Crystal & Space group & Method & Remark & Electron effective mass m* [m₀] \\
\hline
Al₅P₂As₃ & C2, #5 & SOGGA & doubtful & 0.31 \\
Na3Hg2In3Te8 & P-4 & SCAN+rVV10 & - & 0.11 \\
SnAgBaNaTeS₃ & P1, #1 & r2SCAN & - & 0.33 \\
SnCdLi₂Te₂Se₂ & Fmm2, #42 & r2SCAN & doubtful & 0.27 \\
Hg₃As₂BrCl & P1, #1 & rVV10 & - & 0.27 \\
K2PbSnAs2 & P3m1 & r2SCAN & - & 0.14 \\
Ga2Al3As4Sb & R3m & EV93 & - & 0.10 \\
InCsC₂S₆ & R3̄, #148 & TASK & doubtful & 0.79 \\
Ta₂LiKO₆ & Pmm2, #25 & HSE06 & - & 0.47 \\
Ca6HfSe7S & I4mm & PBEsol & - & 0.50 \\
Mg₂CaCs₂S₄ & C2/m, #12 & r2SCAN & - & 0.32 \\
MgCaSrAsP & Cmc2₁, #36 & HSE06 & - & 0.34 \\
CuScTe₂ & R3m, #160 & r2SCAN & doubtful: the gap is so narrow that the bands may be inverted & 0.60 \\
Zn₂Ca₂S₃Se & Pm, #6 & PBEsol & - & 0.37 \\
In₂Rb₂As₂O & C2/m, #12 & PBEsol & - & 0.13 \\
TaLiSe₃ & R3c, #161 & EV93 & - & 0.47 \\